Cd5S2Se2Te [I-4m2, No. 119], -4.5% strain along [001], no Poisson relaxation by DFT-PBEsol -> average nearest-neighbor distance 2.565 Å, shortest Se–neighbor distance in the first coordination shell 2.596 Å, largest Se–ligand distance in the first coordination shell 2.598 Å
Hf3Te4 [R-3m, No. 166], +1.5% biaxial strain in (0001), no Poisson relaxation by PBE+D3(BJ) -> average nearest-neighbor distance 2.848 Å, shortest Hf–neighbor distance in the first coordination shell 2.839 Å, largest Hf–ligand distance in the first coordination shell 3.204 Å
Sr2TiMoO6 [Fm-3m], on the lattice of Sr2MnMoO6 by DFT (r2SCAN) -> average nearest-neighbor distance 2.146 Å, average Ti-site bond length (6 nearest neighbors) 1.981 Å
LiGaSSe, sheet by DFT-PBEsol -> average nearest-neighbor distance 2.402 Å, height difference Δz between the highest and lowest atoms 4.132 Å, unit-cell edge length a 3.651 Å, average Li-site bond length (4 nearest neighbors) 2.425 Å